Computed values

Crystal  Space group  Theory  Lattice constant a [Å]  Lattice constant c [Å]  Density [g/cm³]  Mean distance to the nearest neighbour [Å]  Shortest distance from S to its first shell of neighbours [Å]  Longest distance from S to its first shell of neighbours [Å]
Pt3S4Se2  P-3m1, No. 164  rVV10  3.686  15.35  8.014  2.472  2.448  2.459